Simulation summary

a single Sn adatom at an A step (with a square microfacet) of Ir(111) by r2SCAN+rVV10 => d_NN(Ir) at the step foot 2.76 Å, Bader net atomic charge at the bottom of the step 0.68 e, absolute value of the Hirshfeld magnetic moment at the step's foot 0.00 μB